Crystal	Symmetry	Theory	Result
Ca2MgAg4Ga3	P-4m2	r2SCAN meta-GGA	imaginary part of the interband dielectric function at 0.5 eV 84; imaginary part of the interband dielectric function at 0.75 eV 37; imaginary part of the interband dielectric function at 1 eV 24; imaginary part of the interband dielectric function at 1.25 eV 18; imaginary part of the interband dielectric function at 1.5 eV 18; imaginary part of the interband dielectric function at 2 eV 7.8
Ca$_2$RuGa$_2$	No. 71	r2SCAN meta-GGA	intensity reflection coefficient at 450 nm 51 %; intensity reflection coefficient at 550 nm 52 %; intensity reflection coefficient at 633 nm 56 %; intensity reflection coefficient at 650 nm 58 %